Computed values

Cd3HgSeS3 (No. 38) / vdW-DF3-opt1 (remark: doubtful: the gap is so narrow that the bands may be inverted) / mean electron effective mass: 0.04 m_e
AuAlS2 (No. 84) / DFT-r2SCAN / mean electron effective mass: 0.58 m_e
In3AlAs4 (No. 42) / DFT-r2SCAN / mean electron effective mass: 0.05 m_e
BaLaAgS3 (No. 11) / DFT-PBEsol / mean electron effective mass: 0.67 m_e
B4P3Sb (No. 121) / DFT-PBEsol (remark: doubtful: it relaxed to a cell whose proportions differ from the given one's by over 8%) / mean electron effective mass: 0.30 m_e
SnGeS2Se2 (No. 8) / rev-vdW-DF2 (remark: doubtful: differences from other cells or methods may come from unequal k-meshes, smearings or other settings) / mean electron effective mass: 0.32 m_e
KNaMnH6 (F-43m) / vdW-DF-cx+SOC (remark: doubtful) / mean electron effective mass: 2.62 m_e
VFe4AlSi2 (No. 166) / DFT-r2SCAN (remark: doubtful) / mean electron effective mass: 2.18 m_e